First-principles data

[r2SCAN+rVV10] Mn2TeCl2 in I-4m2, (001) surface: ionization potential (IP) = 5.89 eV
[r²SCAN] (110) chalcopyrite MgSiSb2 surface: ionization potential (IP) = 5.12 eV